monoclinic Nb3SeTe8 (C2/m, No. 12), +1.12% [100]/[010] shear strain
functional: rVV10
remark: without LO-TO splitting
highest optical phonon frequency at Γ: 223 cm-1

hexagonal Mn2CSb (P63/mmc, No. 194)
functional: PBEsol
average volume per atom: 13 Å^3/atom